First-principles data

Compound & Symmetry & Case & Functional & Remark & Result \\
\hline
gaseous PMe2(OiPr) & - & name: isopropoxydimethylphosphine & ωB97M-V//ωB97X-D3(BJ) & - & cation relaxation energy (E_relaxed − E_neutral geometry) -0.91 eV \\
unsupported (100) nanosheet comprising 8 cationic layers of t-HfO2 (P42/nmc) & - & indexed on a 3.6 × 3.6 × 5.2 Å cell, with 1 × (O replaced by NH) on each face per 37 Å² cell & one-shot HSE06 on r2SCAN+rVV10 orbitals and geometries & not checked against measurements; it may have no barrier to the lower form; sensitive to the arrangement of H; only metastable; the k-mesh can miss a band edge & bulk-referenced electron affinity (average of the two surfaces) 0.90 eV \\
gas-phase insertion reaction of GeH2 with ZrCl4 giving Zr(GeH2Cl)Cl3 & - & - & r2SCAN-D4//ωB97X-D3(BJ) & the same calculation in ωB97M-V missed its lab check on transition metals' reaction enthalpies; the bond is only partly broken in the product & heat of reaction ΔH at 298 K -104.2 kJ mol⁻¹ \\
CH3 adsorbed on the Mo(321) surface at an ethylbenzene precoverage of 1.2 nm⁻² & - & 1.67 nm² cell, PhEt: ethylbenzene & rev-vdW-DF2 & - & total net Bader charge summed over the adsorbate atoms -0.50 e; adsorbate-induced work function change -0.06 eV; ω_max of the adsorbate (harmonic) 2966 1/cm \\
tetragonal Al2SbAs & #115 & interstitial iron atom, an ordered alloy & HSE06 hybrid DFT & a lower state may be missing; a further charge may be stable; this method missed its lab check & upper limit of the stable charge-state range 1 e; lowest stable charge state q 0.00 e \\
cubic hafnium(IV) carbide & #225 & cobalt-for-hafnium substitution & RPBE on r2SCAN geometries & not checked against measurements & heat of solution of cobalt (references: bulk Co and bulk Hf) 5.31 eV \\
a bilayer of GaSe-type GaInSe2 (Se-In-Ga-Se from the bottom) on ZrSe2 in AbC BccB stacking & - & sites lettered from the bottom, anions in capitals, strained to a common lattice & r2SCAN+rVV10 & not checked against measurements & absolute Γ-point VBM position (referenced to the vacuum above) -5.799 eV; fraction of the VBM probability density in layer 1 from the bottom 96 %; fraction of the VBM probability density in layer 2 from the bottom 4 %; conduction band minimum at M relative to the top vacuum level -4.850 eV; share of the CBM partial charge density in layer 1 from the bottom 99 %; share of the CBM partial charge density in layer 2 from the bottom 1 % \\
wurtzite aluminium nitride & - & interstitial cobalt atom, charge -1, no free-carrier scattering, 1e20 defects/cm³ & HSE06 (partly with r2SCAN force constants) + T-matrix and Boltzmann transport & the same calculation in r2SCAN missed its lab check on dopants that give free carriers; the defect's scattering is probably a little low; from a small supercell, whose images affect the defect strongly & ⟨τph-def⁻¹⟩ at 2 THz (IFC perturbation only) 0.20 ns⁻¹; ⟨τph-def⁻¹⟩ at 3 THz (IFC perturbation only) 1.2 ns⁻¹; ⟨τph-def⁻¹⟩ at 4 THz (IFC perturbation only) 4.3 ns⁻¹; ⟨τph-def⁻¹⟩ at 6 THz (IFC perturbation only) 41 ns⁻¹; ⟨τph-def⁻¹⟩ at 8 THz (IFC perturbation only) 150 ns⁻¹; ⟨τph-def⁻¹⟩ at 12 THz (IFC perturbation only) 180 ns⁻¹ \\
Ni2Si & Pnma & dissolved Nb, rich limits set by the pure elements or spontaneous vacancies, ignoring other compounds & r2SCAN meta-GGA & not checked against measurements; the whole cell distorts, so it may depend on the cell's size; this route is in doubt & Ni-rich equilibrium activation enthalpy of interstitial diffusion, with its most stable site as the zero of energy 5.11 eV; Si-rich equilibrium activation enthalpy of interstitial diffusion, with its most stable site as the zero of energy 5.18 eV \\
zinc-blende InP & F-43m & Si on In's site next to a vacancy of P, charge 0, Cs symmetry, local vibrational mode: the 6th highest of 6, in a phonon gap & r2SCAN meta-GGA & its lab check passed, but had no case like this & isotopic shift Δν in the harmonic approximation (³⁰Si relative to ²⁸Si at the Si atom of the defect) -1.8 1/cm \\
corundum (aluminium oxide) & - & chlorine-for-oxygen substitution, net spin 1 μB at charge 0 and 0 μB at charge -1 & HSE06 hybrid DFT & one charge is never the lowest (negative U); from an extrapolated curve; such values missed their lab check & ΔE_rel at q = -1, initial geometry q = 0 1.59 eV; Huang-Rhys parameter for charge state -1, from the relaxed geometry of charge state 0 24 \\
CdF2(111) & - & reaction Cd* + 2 F* + 2 C2H6(g) → Cd vacancy + Cd(C2H5)2(g) + 2 HF(g) at a top Cd atom (originally bonded to 7 F), 1.50 nm² cell & rev-vdW-DF2//r2SCAN+rVV10 & r2SCAN+rVV10 missed its lab check on which materials etch & ΔE_overall per atom removed 5.34 eV \\
α-cristobalite SiO2(101) slab with single (Q3) silanols at a coverage of 4.9 nm⁻² & - & C atom (in C6H18ClGaSbSi2; bonded to 3 H and Si; one of 6 alike) of the adsorbed product of the step O-GaCl2* + Sb(SiMe3)3 → O-GaCl(Sb(SiMe3)2)* + SiMe3Cl (earlier: GaCl3 monomer binds at O-H and loses Cl as HCl), coverage 0.61 per nm² & r2SCAN ΔSCF on r2SCAN+rVV10 geometries & not checked against measurements; the product may have lower forms & initial-state part of the C 1s shift (relative to C bonded to 3 H and Si in gaseous Sb(SiMe3)3) 0.50 eV \\
the gas-phase ligand exchange Al(CH3)2Cl + SnCl4 → Al(CH3)Cl2 + Sn(CH3)Cl3 & - & - & transition-state theory with Eckart tunneling on ωB97M-V//ωB97X-D3(BJ) & not checked against measurements; overstated, as the saddle lies below the reactants & log10 rate constant (cm3 molecule-1 s-1, 100 °C, high-P limit) -15.6; log10 rate constant (cm3 molecule-1 s-1, 200 °C, high-P limit) -15.5; log10 rate constant (cm3 molecule-1 s-1, 300 °C, high-P limit) -15.4; log10 rate constant (cm3 molecule-1 s-1, 400 °C, high-P limit) -15.3 \\
β-Ga2O3 & C2/m & Fe on Ga's site next to Hf on Ga's site, charge +1, spin 5/2, on the Ga site with 6 O at a mean 2.00 Å and the Ga site with 6 O at a mean 2.00 Å, about C1 symmetry, nucleus: O with 3 Ga at 1.87 to 2.09 Å and 1 Fe at 2.05 Å, 2.05 Å from the atom with the most spin & PBEsol on HSE06 geometries & - & a_iso(¹⁷O) -10.7 MHz; anisotropic ¹⁷O hyperfine coupling constant b (A∥ = a + 2b) -2.90 MHz; ¹⁷O quadrupole coupling constant -2.50 MHz; spin density integrated over the atom's Voronoi cell 0.110 electrons \\
tetragonal Al3Hf & #139 & freestanding nanowire (growth direction [100], diameter 0.47 nm), D022 structure, 4 atoms per repeat, as Al3Hf & r2SCAN meta-GGA & this method missed its lab check on elements' work functions; magnetic here, unlike the bulk, perhaps spuriously & work function Φ 3.86 eV \\